{"compound": "monoclinic HfZrO₄", "space_group": "Pc", "system": "H–vacancy complex (Hᵢ–V_O), polar orthorhombic phase, Hf and Zr in alternate (001) planes, charge +1, on the O site with 2 Hf at 2.04 to 2.14 Å and 1 Zr at 2.17 Å, atom: Zr with 6 O at 2.03 to 2.23 Å and 1 H at 2.26 Å, 2.3 Å from the defect", "method": "r²SCAN ΔSCF", "remark": "such values missed their lab check, which had only other elements; the H fills the vacancy", "Zr 3d core-level shift relative to the perfect crystal [eV]": 0.15, "initial-state Zr 3d binding-energy shift with respect to the pristine crystal [eV]": 0.21, "core-hole screening component of the zirconium 3d XPS chemical shift vs. the defect-free crystal [eV]": -0.06}
{"compound": "gas-phase dissociative ionization e⁻ + AlMe2(CH2tBu) → AlMe2⁺ + CH2tBu + 2 e⁻", "method": "B2GP-PLYP-D3(BJ)//ωB97X-D3(BJ)", "remark": "not checked against measurements", "thermodynamic threshold energy at 0 K [eV]": 9.42}
{"compound": "reaction of aqueous HF₂⁻ with the arsenic-doped oxide model cluster SiF₃-OAs(OH)₂ that breaks the Si–O bond", "system": "associative pathway, 3 additional explicit waters, etchant concentration 1 mol/L", "method": "ωB97M-V/SMD//B3LYP-D4", "remark": "this method missed its lab check", "Int3 adduct free energy vs. free reactants (25 °C) [kJ/mol]": -22.4, "Gibbs energy of the fourth transition state relative to the separated reactants (Si-F forms and H transfer, 25 °C) [kJ/mol]": 0.3, "Gibbs free energy of the fourth intermediate (adduct) relative to the separated reactants at 25 °C [kJ/mol]": -24.3, "free-energy difference at 25 °C (fifth intermediate, an adduct, minus separated reactants) [kJ/mol]": -47.4, "free-energy change at 25 °C on going from the separated reactants to the sixth transition state (cleavage of the Si-O bond) [kJ/mol]": -25.8, "G(product complex) − G(separated reactants) at 25 °C [kJ/mol]": -53.0}
{"compound": "amorphous Al₂O₃ bearing 7.2 OH groups per square nanometer", "system": "surface O atom (bonded to H and Al, and to Si of the adsorbate; 0.1 Å below the adsorbate-free surface's top heavy atom) beside intact adsorbed SiH3Cl, adsorbate coverage of 0.90 per nm²", "method": "r²SCAN ΔSCF on r²SCAN+rVV10 geometries", "remark": "its lab check passed, but had no case like this; one small patch, and a learned potential made the glass; the surface is metastable, as it has a lower form; a bond of the surface opens", "E_B(O 1s) (adsorbate-free surface E_vac = 0, calibrated to one experimental line) [eV]": 538.15, "ΔE_B(O 1s) relative to the substrate line [eV]": 2.12, "O 1s XPS shift due to initial-state effects, measured from the substrate's own peak [eV]": 1.31, "final-state relaxation term in BE(O 1s) − BE(substrate O 1s) [eV]": 0.81}
{"compound": "lithium-intercalated graphite (LiC₆)", "system": "monocrystalline with (0001) top facet, current flow along [112̄0], zero surface specularity", "method": "r²SCAN + a Boltzmann size-effect model", "remark": "not checked against measurements; its bulk resistivity comes from a calculation that missed its lab check", "electrical resistivity at T = 295 K for a square cross-section interconnect line with 5 nm width [uOhm cm]": 16.4, "electrical resistivity at T = 295 K for a square cross-section interconnect line with 10 nm width [uOhm cm]": 9.48, "electrical resistivity at T = 295 K for a square cross-section interconnect line with 20 nm width [uOhm cm]": 5.91}
{"compound": "cubic Mo", "space_group": "Im3̄m", "system": "exchange of a solute Ag atom with a neighboring Mo vacancy, 2.73 Å hop along (0.5, 0.5, 0.5) in fractional coordinates", "method": "DFT-PBEsol", "remark": "not checked against measurements", "saddle-point energy relative to the initial state [eV]": 0.60}
{"compound": "amorphous Ga-Zn oxide (Ga:Zn = 1:1)", "system": "Zn atom (bonded to 3 O; to 4 O without the defect; 2.64 Å from the defect) at an O vacancy (charge 0; the missing O was bonded to 2 Ga and 2 Zn; nearest metals Zn at 1.7 Å, Ga at 1.8 Å, Ga at 1.8 Å, Zn at 2.6 Å and Zn at 3.1 Å)", "method": "LAK on r²SCAN geometries", "remark": "such values missed their lab check; a learned potential made the glass", "⁶⁷Zn C_Q [MHz]": 54.3}
{"compound": "tetragonal YCuSb₂", "space_group": "P4/nmm", "system": "cell and coordinates from the r²SCAN meta-GGA", "method": "HSE06 + Boltzmann transport with a constant relaxation time", "remark": "the same calculation in r2SCAN missed its lab check on Hall coefficients for a constant mean free path; the mean Hall coefficient's sign depends on the scattering that is assumed; so anisotropic that a polycrystal's value can lie far from the mean", "295 K ordinary Hall coeff. (low field, B along a, − for electrons, + for holes) [×10⁻¹⁰ m³/C]": -7.11, "low-field ordinary Hall coefficient R_H at 295 K for B ∥ c [×10⁻¹⁰ m³/C]": 0.888, "orientationally averaged weak-field ordinary Hall coefficient at 295 K [×10⁻¹⁰ m³/C]": -4.45}